DFT results

| Formula | Symmetry | System | Method | Remark | Result |
|---|---|---|---|---|---|
| NiO$_{2}$Sb | #20 | spins alternating (100) planes | DFT (LDA) | - | net magnetization 0.00 Bohr magnetons per atom |
| Cd$_{2}$Hg$_{2}$MgTe$_{5}$ | #44 | - | TPSS | - | conduction-band effective mass 0.05 m0 |
| LiO$_{6}$RuY$_{2}$ | #12 | - | r2SCANh | - | highest spin magnetic moment among all atomic sites 2.136 μ_B |
| RuSn$_{5}$U | #123 | - | PBEsol+SOC | - | average DOS within approximately ±0.2 eV of the Fermi level 1.241 states/eV per atom; highest spin magnetic moment among all atomic sites 1.700 μ_B; max. abs. orbital moment on a single atom 2.083 μ_B |
| CdMg$_{2}$MnSeTe$_{3}$ | #6 | - | rSCAN | not the ground state | conduction-band effective mass 0.17 m0 |
| CsInVCl6 | P312 | spins 90° spiral | DFT (LDA) | - | highest spin magnetic moment among all atomic sites 2.564 μ_B; ΔE vs. the state converged from a ferromagnetic initial guess 0.004 meV per V atom |
| Ni$_{4}$O$_{4}$STe$_{3}$ | #107 | spins alternating (110) planes | DFT-r2SCAN | - | average DOS within approximately ±0.4 eV of the Fermi level 0.455 states/eV per atom; spin polarization ratio near the Fermi energy 3.02 %; highest spin magnetic moment among all atomic sites 1.350 μ_B |
| Co2In3MnS8 | R-3m | - | DFT-PBEsol | - | net magnetization 0.57 Bohr magnetons per atom |